Calculated properties

When the Cu Σ19(331) GB with C_i at site 1 is calculated with r²SCAN, the segregation energy per point defect is -0.6 eV and the excess free volume is 0.424 Å.
We ran r2SCAN (our DFT code, free layers: 3, k points: 12, layers: 6) on oxygen adsorbed on +2%-strained Os(0001) with a subsurface Ir layer and found that its differential adsorption energy of oxygen on going from 1/2 to 1 monolayer is -2.01 eV.
We ran HSE on S hopping along Si¹⁺-O-Si³⁺ at a Si(110)/SiO2 interface, model A (across 14: Si-O-Si 143°) and found that its migration energy is 1.04 eV.
When As_Si at the a-Mo₀.₃₃Si₀.₆₇/Si contact (plane 2, site 2, 4 Si neighbours, sample 1) is calculated with HSE06 + spin-orbit coupling, the bulk-to-site segregation energy is -0.83 eV and the change in electron Schottky barrier height is -0.164 eV.
When a Σ13(320) iridium grain boundary with chlorine replacing the host atom at the large-volume site is calculated with HSE06 (our DFT code, on a learned potential's structure, coarse mesh), the segregation energy per point defect is -3.52 eV.
We ran HSE06 (VASP, unrelaxed, spin: True) on wide model 3 of the a-Ti₀.₅₀Si₀.₅₀/Si interface with Ga_Si in plane 5 (site 3, 4 Si in the first shell) and found that its bulk-to-site segregation energy is -0.98 eV and its change in electron Schottky barrier height is 0.447 eV.
We ran r²SCAN on substitutional Sb on Si site 4 (1 Ti and 4 Si neighbors) in layer 2 of the a-Ti₀.₆₂Si₀.₃₈/Si interface (sample 2) and found that its dopant-induced volume change is 9.46 Å3, its remaining energy difference once the dopant is removed is 0.00077 eV and its absolute value of the volume change that persists after the dopant is removed is 0.19 Å3.
When Si migration along the Si⁰–Si²⁺–O path at the Si(001)/SiO₂ interface (model A, entry 9, Si–Si = 2.36 Å, ∠Si–O–Si = 138°) is calculated with PET-MAD (a learned potential, repeats: 2x2x1), the E_f (relative to the atom in c-Si) is 4.18 eV.
When O/Ti(0001) (48 L O₂ at 450 K) is calculated with r2SCAN (VASP), the differential O adsorption energy at the final coverage is -5.80 eV and the integral adsorption energy per O atom is -6.17 eV.
We ran r²SCAN on a Σ13(510) grain boundary in Mo with O in hole 1 and found that its segregation energy per point defect is -2.24 eV, its interfacial energy of the grain boundary is 0.54 J/m2, its excess free volume is 0.315 Å and its specific grain boundary resistance is 0.911 fΩ m².
We ran kinetic Monte Carlo on BEEF-vdW (VASP) on O/Pd(111) (1 L O₂ at 700 K) and found that its oxygen surface coverage is 0.00 ML.
When Co Σ11(113) GB + N_i (site 1, 2× supercell) is calculated with PET-OMATPES (a learned potential), the segregation energy per point defect is -0.59 eV, the interfacial energy of the grain boundary is 0.13 J/m2 and the excess free volume is 0.245 Å.
We ran HSE06 + spin-orbit coupling on sample 2 of the Ge/amorphous Ti₀.₅₀Ge₀.₅₀ junction with Ge replaced by Se at site 7 of the film (neighbour shell of 4 Ti and 1 Ge) and found that its bulk-to-site segregation energy is -2.98 eV and its change in electron Schottky barrier height is 0.021 eV.
We ran r2SCAN (CP2K, on a learned potential's structure, mesh ang: 28, transmission mesh ang: 130) on a (11-23) grain boundary in Ru, second form, with C in hole 1 and found that its specific grain boundary resistance is 0.649 fΩ m².
When Si hopping along Si³⁺-Ge(for O)-Si⁴⁺ at a Si(001)/SiO2 interface, model A (across 1: Si-O-Si 118°) is calculated with PET-MAD (a learned potential), the site energy difference (final site minus initial site) is -0.620 eV.
We ran r2SCAN (CP2K, relaxed, arrangements: 3) on the Sb hop via Si2+–O–Si4+ (Si(111)/SiO₂ interface, model A, crossing 5, θ(Si–O–Si) = 130°, ε = +0.4%) and found that its migration energy is 0.52 eV.